First-principles data

Al6MgGeP8 (023) surface (Pm, No. 6); r²SCAN (remark: may be polar); surface formation energy: 0.92 J/m2
Au2SiS3 (001) surface (P-1, No. 2); r2SCAN+rVV10; surface formation energy: 0.31 J/m2
Mo3Zr2C5 (P-6m2, No. 187), isolated Cu solute atom; LDA; E_sol(Cu): 2.70 eV; E_sol(Cu) at the solubility limit: 2.70 eV; ΔV_rel(Cu): 8.5 Å3; ΔH_sol(saturation) − ΔH_sol(elemental reference): 0.00 eV
Zr2TiO6 (P42/mnm); DD-r2SCANH with spin-orbit coupling; calculated VBM–CBM gap: 4.68 eV